Task: estimate the rev-vdW-DF2 result for the surface reaction CH2CHO* + O* ⟶ CH2CO* + OH* on the Ir(111) slab (remark: a lower path, on which other bonds change too, may exist).
Answer: C-H distance in the transition state (breaking bond) 1.43 Å, H-O distance in the transition state (forming bond) 1.18 Å, magnitude of the transition state's imaginary frequency (rigid slab) 1343 cm-1, net Bader charge on the adsorbate in the transition state -0.88 e and zero-point correction to the forward barrier -0.14 eV

Task: estimate the r2SCAN+rVV10 result for La-doped wurtzite Al0.75Sc0.25N with La on 8.33% of cation sites ((0001) film at -1% biaxial strain, one quasi-random Al32Sc12La4N48 cell, uniform polarization reversal through the layered hexagonal structure) (remark: not checked against measurements).
Answer: switching barrier 409.6 meV per formula unit, energy of the reversed state relative to the start, with the dopants left in place 22.1 meV per formula unit and spontaneous polarization (half the charge switched along c) 116.2 μC/cm²

Task: estimate the LAK ΔSCF on r2SCAN geometries result for an O atom (bonded to 1 Hf at 2.11 Å and 3 W at 2.12 to 2.18 Å; 2.8 Å from the defect's centre; 1.2 Å outside the electrode's outer plane) at a W vacancy (in the electrode's outer plane) in a stack of W(110)/m-HfO2(010)/W(110) stack with 5.6 extra O atoms per nm² (remark: atoms' shifts narrowly missed their lab check; one small model of the interface; the shift's zero is unsure by a few tenths of an eV).
Answer: core-level O 1s binding-energy shift (relative to the mean line 3 to 5.5 Å from the metal in the monoclinic HfO2(010) without the defect) 0.75 eV

Q: What does rev-vdW-DF2//r2SCAN+rVV10 give for the reaction H2S(g) → S(surface) + H2(g) on Al(110) slab, initially bare, with S surface coverage of 17.8 atoms per square nanometre (0.90 nm² cell) (remark: r2SCAN+rVV10 missed its lab check; a rebuilt layer, which a real surface needn't reach)?
A: The mean reaction energy (from zero up to this coverage) is -1.79 eV.

Task: estimate the rev-vdW-DF2 result for atomic H adsorbed on Mo(110) precovered with 9.1 C per nm² (1.75 nm² cell) (remark: the surface itself rearranges; the layer rearranges into a lower form than its reference; may include a further rebuilding of the surface).
Answer: shortest bond from adsorbate H to surface Mo 1.91 Å

Task: estimate the r2SCAN + spin-orbit coupling result for rock-salt SnAs [Fm-3m] (remark: not checked against measurements).
Answer: Fermi surface area summed over both spins 31.7 Å⁻², mean Fermi velocity 15.2 ×10⁵ m/s and density of states at the Fermi level 0.311 states/(eV atom)

Q: What does r2SCAN give for Lu3TlC [Pm-3m]?
A: The lattice constant a is 4.750 Å.

Q: What does PBEsol on r2SCAN geometries give for W at the Al position (WAl) in RuAl [Pm-3m] (remark: not checked against measurements)?
A: The solution energy (against bulk W and bulk Al) is 0.33 eV.

Q: What does r2SCAN+rVV10 give for a substrate-free film of 3 cation layers cut parallel to (10-10) from a wurtzite-type GaN crystal (P63mc) (bare) (remark: not checked against measurements)?
A: The mean bond length in cation layer 1 (counted from the surface, mean of both faces) is 1.900 Å and the mean bond length in cation layer 2 (counted from the surface, mean of both faces) is 1.949 Å.

Q: What does HSE06 give for the Cu interstitial (Cu_i) in cubic Y2O3 [Ia-3]?
A: The distance from the Cu atom to its nearest neighbour, O (charge +3) is 2.08 Å, the distance from the Cu atom to its nearest neighbour, O (charge +2) is 2.07 Å and the distance from the Cu atom to its nearest neighbour, O (charge +1) is 1.92 Å.

Task: estimate the ωB97X-D3(BJ) result for gaseous AlI2⁻ (singlet, anion of: aluminium diiodide).
Answer: zero-point energy 0.036 eV

Q: What does scalar-relativistic PBE0 give for a pair of neutral Pd and Xe atoms in vacuum (lowest electronic state found, spin-unrestricted) (remark: unlike r2SCAN's)?
A: The net number of unpaired spins (0.7 Å apart) is 2.